Calculated properties

## Hf6RuBi2 (P-62m), gap: HSE06
Meep, on r²SCAN results
best focus (BF) difference between two pitches on the photomask: 7.5 nm
dense L/S contrast of the mask: 93.8 %

## YIr3B2 (P6/mmm), gap: HSE06
Meep, on r²SCAN results
best focus (BF) difference between two pitches on the photomask: 6.1 nm
dense L/S contrast of the mask: 98.5 %

## Y4Si3 (I-43d, cubic), gap: HSE06
Meep, on r²SCAN results
best focus (BF) difference between two pitches on the photomask: 7.2 nm
dense L/S contrast of the mask: 94.2 %

## Hf3AlC2 MAX phase, gap: HSE06
Meep, on r²SCAN results
best focus (BF) difference between two pitches on the photomask: 6.3 nm
dense L/S contrast of the mask: 96.4 %

## Zr4Pd2O (Fd-3m), gap: HSE06
Meep, on r²SCAN results
best focus (BF) difference between two pitches on the photomask: 7.9 nm
dense L/S contrast of the mask: 94.4 %

## Ni2ZnSi2 (P-3m1, trigonal), gap: HSE06
an index that was given by hand results
remark: with an index that was given by hand
best focus (BF) difference between two pitches on the photomask: 10.6 nm
thickness giving an optical density (OD) of 3 at a wavelength of 193 nm: 36 nm
dense L/S contrast of the mask: 97.7 %
index of refraction of the film at 193 nm: 4.50
thin-film extinction coefficient (k) at λ = 193 nm: 2.61

## NbNiAs2 (Pnma), gap: HSE06
an index that was given by hand results
remark: with an index that was given by hand
best focus (BF) difference between two pitches on the photomask: 7.6 nm
thickness giving an optical density (OD) of 3 at a wavelength of 193 nm: 51 nm
dense L/S contrast of the mask: 94.6 %
index of refraction of the film at 193 nm: 1.66
thin-film extinction coefficient (k) at λ = 193 nm: 2.10

## Mg2FeAlPO3 (P4/nmm, tetragonal), gap: HSE06
an index that was given by hand results
remark: with an index that was given by hand
best focus (BF) difference between two pitches on the photomask: 15.0 nm
thickness giving an optical density (OD) of 3 at a wavelength of 193 nm: 96 nm
dense L/S contrast of the mask: 99.8 %
index of refraction of the film at 193 nm: 2.65

## double perovskite La2ZnIrO6, gap: own
Meep, on r²SCAN results
best focus (BF) difference between two pitches on the photomask: 11.5 nm
dense L/S contrast of the mask: 99.9 %

## double perovskite Ba2GdRuO6, gap: HSE06
an index that was given by hand results
remark: with an index that was given by hand
best focus (BF) difference between two pitches on the photomask: 6.8 nm
thickness giving an optical density (OD) of 3 at a wavelength of 193 nm: 159 nm
dense L/S contrast of the mask: 99.8 %
index of refraction of the film at 193 nm: 1.35
thin-film extinction coefficient (k) at λ = 193 nm: 0.68

## Zr3Ga5 (Cmcm, orthorhombic), gap: HSE06
an index that was given by hand results
remark: with an index that was given by hand
best focus (BF) difference between two pitches on the photomask: 14.7 nm
thickness giving an optical density (OD) of 3 at a wavelength of 193 nm: 60 nm
dense L/S contrast of the mask: 93.2 %
index of refraction of the film at 193 nm: 0.90
thin-film extinction coefficient (k) at λ = 193 nm: 1.90

## MnCo3Ga4 (Cm, monoclinic), gap: HSE06
Meep, on r²SCAN results
best focus (BF) difference between two pitches on the photomask: 8.1 nm
dense L/S contrast of the mask: 92.5 %

## Ti5Ga3O (P6_3/mcm, hexagonal), gap: HSE06
Meep, on PBEsol results
best focus (BF) difference between two pitches on the photomask: 7.0 nm
dense L/S contrast of the mask: 93.3 %

## IrAl3 (P6_3/mmc, hexagonal), gap: HSE06
Meep, on PBEsol results
best focus (BF) difference between two pitches on the photomask: 7.9 nm
dense L/S contrast of the mask: 91.3 %

## As8S3 (R-3m, rhombohedral), gap: HSE06
Meep, on r²SCAN+D4 results
best focus (BF) difference between two pitches on the photomask: 13.9 nm
dense L/S contrast of the mask: 92.2 %

## Cr8Rh (I4/mmm, tetragonal), gap: HSE06
an index that was given by hand results
remark: with an index that was given by hand
best focus (BF) difference between two pitches on the photomask: 12.0 nm
thickness giving an optical density (OD) of 3 at a wavelength of 193 nm: 54 nm
dense L/S contrast of the mask: 93.0 %
index of refraction of the film at 193 nm: 1.15
thin-film extinction coefficient (k) at λ = 193 nm: 2.08